First-principles data

scalar-relativistic r2SCAN gives the Mn–Os pair (neutral atoms, isolated) (lowest state found, classical two-body scattering using the repulsive portion of V(R), COM collision energy) (remark: not checked against measurements) a MTCS at 100 eV of 3.91 Å², a MTCS at 300 eV of 2.62 Å², a MTCS at 1000 eV of 1.54 Å² and a MTCS at 3000 eV of 0.857 Å².
DD-r2SCAN gives osmium substituting for zirconium in monoclinic ZrO₂ (spin state with total moment 1 μB for defect charge -1 and 0 μB for defect charge -2) (remark: such values missed their lab check) an E_rel (q = -1, from the q = -2 geometry) of 1.18 eV, an electron–phonon coupling strength (Huang–Rhys factor) in charge state -1, from the geometry of charge state -2 of 36, a 1D effective phonon energy ħΩ, charge -1, -1/-2 CCD of 27 meV, an E_rel (q = -2, from the q = -1 geometry) of 0.97 eV, an electron–phonon coupling strength (Huang–Rhys factor) in charge state -2, from the geometry of charge state -1 of 34 and a 1D effective phonon energy ħΩ, charge -2, -1/-2 CCD of 23 meV.
LAK predicts that A15 Mo₃Ge (geometry optimized at the r²SCAN level) has a resistivity–mean free path product, constant-λ approximation of 9.36 ×10⁻¹⁶ Ω m².
HSE06 hybrid DFT predicts that an oxygen vacancy paired with a hafnium vacancy in HfZrO₄ [#7] (polar orthorhombic phase, Hf and Zr in alternate (001) planes, charge -3, spin 1/2, on the O site with 2 Hf and 1 Zr at a mean 2.11 Å, about C1 symmetry, nucleus: O with 1 Hf at 1.94 Å and 1 Zr at 1.99 Å, 3.07 Å from the atom with the most spin) has a smallest-magnitude principal value of the ¹⁷O hyperfine tensor of -7.96 MHz, a ¹⁷O HFC principal value Aii (second largest in magnitude) of -8.15 MHz, a ¹⁷O A-tensor eigenvalue of largest magnitude of -12.2 MHz and a core-polarization contribution to the ¹⁷O isotropic hyperfine coupling constant of 0.91 MHz.
LAK on r2SCAN geometries predicts that an O atom (bonded to 1 In and 2 Ga; 2.38 Å from the defect) at interstitial H (charge -1; as H on metal; nearest metals Zn at 1.7 Å, Ga at 1.7 Å, Ga at 3.1 Å, In at 3.4 Å and In at 3.4 Å) in amorphous form of InGaZnO₄ (remark: such values missed their lab check; a learned potential made the glass; usually not the lowest form at this charge; includes a lasting rearrangement of the glass) has a ¹⁷O quadrupole coupling constant (C_Q) of 5.42 MHz.
r2SCAN meta-GGA gives H at a vacancy trap on the Ti sublattice of Ti₂AlC [#194] (H adjacent to 3 Ti, after one Al hops from its regular site into the Ti vacancy) a ħω_min of the three H normal modes (frozen host) of 123 meV, a H vibrational energy ħω (middle of three modes, frozen host lattice) of 138 meV and a highest vibrational mode energy ħω of H (host atoms fixed) of 139 meV.
rev-vdW-DF2 on r2SCAN+rVV10 geometries gives one In atom on free-standing monolayer 1H-MoS2 with O in place of one S of the upper face (remark: not checked against measurements) a penetration barrier from above, relative to the landing site of 7.01 eV and an energy barrier for penetration through the sheet from below, measured from the landing site of 6.62 eV.
scalar-relativistic r2SCAN predicts that the Fe–Au pair (neutral atoms, isolated) (Φ = V/VC, with VC the bare-nucleus Coulomb repulsion, lowest electronic state found) (remark: not checked against measurements) has a screening function at an interatomic distance of 0.35 Å of 0.0874, a screening function at an interatomic distance of 0.4 Å of 0.0677, a screening function at an interatomic distance of 0.45 Å of 0.0535, a screening function at an interatomic distance of 0.5 Å of 0.0429, a screening function at an interatomic distance of 0.6 Å of 0.0277 and a screening function at an interatomic distance of 0.7 Å of 0.0177.
scalar-relativistic MP2 predicts that an isolated pair of neutral Ar and Hf atoms (lowest electronic state found, head-on collision, by centre-of-mass energy) (remark: not checked against measurements) has a classical turning point at 300 eV of 0.829 Å and a classical turning point at 1000 eV of 0.591 Å.
r2SCAN molecular dynamics predicts that one impact of a neutral 48 eV Ar atom on (0001)-oriented graphite (incidence ⊥ surface, two top-layer C atoms 0.08 and 1.36 Å off the incident axis, slab T = 0 K, depth from the top host atom (+ below, − above)) (remark: one trajectory, not a mean) has a depth of the impinging particle after 0.9 fs of simulation time of -3.42 Å, a depth of the impinging particle after 5.1 fs of simulation time of -2.77 Å, a depth of the impinging particle after 9.4 fs of simulation time of -2.12 Å, a depth of the impinging particle after 14 fs of simulation time of -1.48 Å, a depth of the impinging particle after 18.3 fs of simulation time of -0.98 Å and a depth of the impinging particle after 20.5 fs of simulation time of -0.80 Å.
HISS gives a regular O atom near the interface of amorphous HfO2 on amorphous In2O3 (1.7 Å into the amorphous HfO2 from interface 2, total charge +1, reaction: O-H → H on another O, sought towards the channel's middle) (remark: one path at one site in one model; the products have a lower arrangement; not checked against measurements) a reverse barrier of 0.10 eV and a ΔE_rxn of 0.06 eV.
HSE06 hybrid DFT predicts that N on O's site in amorphous In-Ga-Zn oxide (In:Ga:Zn = 2:2:1) (at an O site originally bonded to Ga at 1.82 Å, Ga at 1.86 Å, Zn at 1.95 Å) (remark: a learned potential made the glass; not checked against measurements, and a related check on crystals missed; a single hole may be bound too weakly; one site in one model) has an effective electron correlation energy (U) of 0.84 eV.
r2SCAN meta-GGA gives BN [F-43m] (in tension along [100], other stresses relaxed) a length of the most stretched B–N bond at 0% tensile strain of 1.563 Å, a length of the most stretched B–N bond at 1% tensile strain of 1.567 Å, a length of the most stretched B–N bond at 2.5% tensile strain of 1.572 Å, a length of the most stretched B–N bond at 5% tensile strain of 1.582 Å, a length of the most stretched B–N bond at 7.5% tensile strain of 1.594 Å and a length of the most stretched B–N bond at 10% tensile strain of 1.606 Å.
B2GP-PLYP-D3(BJ)//ωB97X-D3(BJ) predicts that the gas-phase dissociative ionization e⁻ + Me2C=CH2 → CH3CCH2⁺ + CH3 + 2 e⁻ (parent molecule: isobutene) (remark: this method's mean absolute error is over its lab check's limit) has a thermodynamic threshold (T = 0 K) of 11.60 eV.
r2SCAN meta-GGA gives an O atom (bonded to 2 In and 2 Zn at 1.94 to 2.24 Å) in In-Zn-O in the amorphous phase (In:Zn at. ratio 1:1) (sample 1, generated by quenching, no defect introduced) (remark: such values missed their lab check; a learned potential made the glass) a ¹⁷O quadrupole coupling constant (C_Q) of 1.80 MHz and a ηQ of 0.61.
DFT (PBEsol) gives pseudomorphic Nb on Ru(0001) (remark: the same calculation in r2SCAN+rVV10 missed its lab check on wetting; the program warned about an electronic state) a binding energy per atom of the first monolayer relative to free atoms (positive = bound) of 7.61 eV.